First-principles data

Task: estimate the DFT-r2SCAN result for trigonal In2AlF9 in P321, No. 150.
Answer: volume 15.4 Å³ per atom